DFT results

hexagonal gallium(III) sulfide | DFT (r2SCAN) | calculated VBM–CBM gap 2.29 eV [experiment: Ga2S3 (Cc): band gap = 2.8 eV]